First-principles data

When the (101) surface of RuSi4P4 (P1) (ending in half a plane of P over P and Si) is calculated with r2SCAN meta-GGA, the work function is 5.19 eV.

When the tetragonal La₂CuAl₇ (112) surface (No. 99) (terminated by CuAl over La₂Al₄) is calculated with r2SCAN meta-GGA, the work function is 3.90 eV.

When the Hᵢ defect in monoclinic Mg₂Cd₂Te₃Se (No. 5) (in the growth that favours it most) is calculated with r²SCAN+rVV10 with HSE06 band edges, the formation energy with Fermi level at valence band top (charge +1) is 0.68 eV and the formation energy with Fermi level at valence band top (charge -1) is 3.23 eV.

When a configurationally random alloy of Cu₂CdGeTe₃Se (No. 121) is calculated with HSE06 hybrid DFT, the gaps to the conduction edge at other points (zone-boundary point k = (0.5, 0.5, 0)) is 0.80 eV.

We ran r2SCAN meta-GGA on the cubic UPt₄Au (100) surface (No. 216) (terminated by half a layer of Au over 2 Pt) and found that its tensile surface stress averaged over directions is 1.5 N/m.

When the v_Mg defect in rhombohedral Mg₂SeS (No. 166) (in the growth that favours it most) is calculated with r²SCAN with HSE06 band edges, the formation energy with Fermi level in mid gap is 0.08 eV.

We ran r2SCAN meta-GGA on the orthorhombic ScCoSi (101) surface (No. 62) (terminated by ScSi over Sc) and found that its outer atoms move out from slab middle (Sc) is -0.07 Å and its outer atoms move out from slab middle (Si) is -0.09 Å.

We ran r2SCAN meta-GGA on the (01-1) surface of Cu2InAlSe3S (P1) (ending in Se over In, from the bulk band edges) and found that its ionization potential is 5.27 eV.

When the tetragonal Ta₆MoIr (114) surface (No. 139) (terminated by Ta₆MoIr over Ta₆MoIr) is calculated with r2SCAN meta-GGA, the tensile surface stress averaged over directions is 3.6 N/m.

We ran r2SCAN meta-GGA on the hexagonal InZr₃N₂ (0001) surface (No. 194) (terminated by Zr over N, Zr and N) and found that its work function is 4.46 eV.

We ran r2SCAN meta-GGA on the (10-11) surface of Ta6Zn7 (R-3m) (ending in half a plane of Zn over 2 Zn) and found that its surface energy is 2.43 J/m².

We ran r2SCAN meta-GGA on a dilute Al impurity in cubic Ti₃InN (No. 221) (remark: it replaces In) and found that its heat of solution at saturation is 0.18 eV and its change of volume is -4.6 Å³ per solute atom.

When rhombohedral TaHS₂ (No. 160) is calculated with r²SCAN+rVV10, the cohesive energy with spin-orbit coupling is 5.09 eV/atom.

When the neutral v_O defect in tetragonal monostrontium ruthenate (No. 140) (site 4a at 0 0 0.25, O-rich) is calculated with r2SCAN meta-GGA, the formation energy is 3.67 eV.

When the tetragonal ZnInGaSe₄ (110) surface (No. 82) (terminated by half a layer of InSe₂ over Se) is calculated with r²SCAN+rVV10, the surface energy is 0.77 J/m².

We ran r²SCAN with HSE06 band edges on the v_O defect in rhombohedral Sr₂O(CN₂) (No. 166) (remark: further charges may be stable) and found that its transition level above valence band (+2/+1) is 1.72 eV, its transition level below conduction band (+2/+1) is 3.20 eV, its transition level above valence band (+1/0) is 3.31 eV and its transition level below conduction band (+1/0) is 1.60 eV.

We ran r²SCAN+rVV10 with HSE06 band edges on the O_S defect in rhombohedral platinum(IV) sulfide (No. 166) (in the growth that favours it most) and found that its formation energy with Fermi level at valence band top (charge 0) is 1.36 eV and its formation energy with Fermi level at valence band top (charge -1) is 3.51 eV.

We ran r²SCAN+rVV10 on a random alloy of Ca4Bi0.467Sb1.533O (I4/mmm) and found that its mean nearest neighbour distances (Ca–Bi) is 3.31 Å and its mean nearest neighbour distances (Ca–Sb) is 3.28 Å.

We ran HSE06 hybrid DFT on the F_O defect in orthorhombic Mg₂(BO₃)F (No. 62) (site 4c at 0.03 0.25 0.86) and found that its transition level above valence band (+1/-1) is 4.77 eV and its transition level below conduction band (+1/-1) is 1.77 eV.

We ran r2SCAN meta-GGA on the monoclinic BaPt₂Sb₂ (110) surface (No. 12) (terminated by Sb over BaPtSb) and found that its surface energy is 0.60 J/m².

We ran r2SCAN meta-GGA on copper interstitial migration in ordered zinc-blende SiGe (singly positive) (remark: The lowest form's or the saddle's largest moves, in the smaller cell and then in HSE06, add up to over 0.8 Å, so HSE06's value is less sure) and found that its migration barrier (in all three dimensions) is 0.18 eV.

We ran r²SCAN with HSE06 band edges on the Fe_Ge defect in monoclinic dibarium germanate (No. 14) (remark: further charges may be stable) and found that its transition level above valence band (-1/-2) is 5.31 eV and its transition level below conduction band (-1/-2) is 0.52 eV.

We ran r²SCAN with HSE06 band edges on Mg on Si's site in Na2MgSi5O12 (P2/c) (site 2f at 0.5 0.85 0.25) (remark: further charges may be stable) and found that its transition level above valence band (-1/-2) is 2.47 eV and its transition level below conduction band (-1/-2) is 4.53 eV.

When the Al_Hf defect in ferroelectric orthorhombic hafnium dioxide is calculated with HSE06 hybrid DFT (remark: the host may rearrange around Al_Hf(+1)), the transition level above valence band (+1/0) is 0.48 eV and the transition level below conduction band (+1/0) is 5.61 eV.